Simulation summary

Within r2SCAN, the (010) surface plane of Al₂As₂InN [Cm, monoclinic] (3.7 Å film) is found to have an average nearest-neighbor distance ⟨d_NN⟩ of 2.052 Å, a distance between the top and bottom atomic planes of the slab of 3.059 Å and a shortest nearest-neighbor distance of 1.784 Å. Within r2SCAN, the point defect Sb_Si in AlCaSi [I4₁md, tetragonal] (1 in 10) is found to have an electronic DOS in a window of about ±0.4 eV centered on the Fermi energy of 0.304 states/eV per atom. Within HSE06, the point defect Fe_Cr in BaCrS₂ [P4/nmm, tetragonal] (1 in 8) is found to have a theoretical largest E_g near the Fermi energy of 1.756 eV, a theoretical E_LUMO − E_HOMO of 1.756 eV, a total spin magnetic moment of the cell of 0.000 μ_B and a largest atomic spin magnetic moment of 3.474 μ_B. Within r2SCAN, La₇Zr [Fm3̄m, cubic] is found to have an electronic DOS in a window of about ±0.4 eV centered on the Fermi energy of 1.481 states/eV per atom. The point defect Sc_Co in D019 Co₃Mo (1 in 18) was studied in PBEsol, where its a-axis length equals 5.094 Å, its c equals 4.083 Å, its mean dopant-site bond length (CN = 12) equals 2.607 Å and its ΔV_atom/V_atom equals 3.263 %. The point defect Bi_Ca in CaO (1 in 16) was studied in DD-r2SCANH, where its theoretical largest E_g near the Fermi energy equals 4.290 eV, its theoretical E_LUMO − E_HOMO equals 0.000 eV, its total spin magnetic moment of the cell equals 1 μ_B and its largest atomic spin magnetic moment equals 0.344 μ_B. In experiments on undoped CaO (Fm-3m), the band gap is 7.0 eV. The point defect Li_Si (site 2 of 2) in kyanite (Al₂O₅Si) (1 in 8) was studied in MACE-MPA-0 (machine-learned potential), where its substitutional energy equals 9.1 eV. Within PBEsol, ordered Ga₀.₂Al₀.₈P₀.₄Sb₀.₁As₀.₅ [C2, monoclinic] is found to have a harmonic mean of the directional hole effective masses of 0.249 m₀ and an enthalpy of mixing ΔH_mix from the Imm2 end members GaAl₄P₂As₃ and GaAl₄P₂Sb₃ of 7.900 meV per atom. Within PBEsol, Pt2CuZn [P4/mmm] is found to have an electronic DOS in a window of about ±0.4 eV centered on the Fermi energy of 0.584 states/eV per atom. A freestanding sheet of Al₃GaN₃Sb [P3m1, trigonal] (1 layer) was studied in HISS+SOC, where its theoretical E_gap equals 0.0 eV. The point defect Moᵢ× in MoReS₈V₂ [Pmm2, orthorhombic] (24-atom cell, from the pure elements) was studied in TM (remark: doubtful: it includes the strain energy of another functional's geometry), where its formation energy equals 2.2 eV. The point defect Ti_V in C₅Hf₂Nb₂V [R3m, rhombohedral] (1 in 4) was studied in PBEsol, where its substitutional energy equals -1.1 eV.